First-principles data

Cs₂P₂S₆ [Immm, #71] by r2SCAN-L → mean shielding of ³¹P 261 ppm, spread of ³¹P's shielding between its sites 0 ppm